{"compound": "Ca1 Nb3 O8", "space_group": "Cm, #8", "method": "r²SCAN", "r.m.s. amplitude of vibration of calcium parallel to the a axis at 298 K [Å]": 0.078, "√⟨u_b²⟩ of Ca at 298 K [Å]": 0.079, "Ca c-axis RMS displacement at 298 K [Å]": 0.083, "r.m.s. amplitude of vibration of niobium parallel to the a axis at 298 K [Å]": 0.069, "√⟨u_b²⟩ of Nb at 298 K [Å]": 0.069, "Nb c-axis RMS displacement at 298 K [Å]": 0.073}
{"compound": "Al1 Ge2 Y5", "space_group": "I4/mcm, #140", "method": "r²SCAN", "atomic volume [A^3/atom]": 26.1}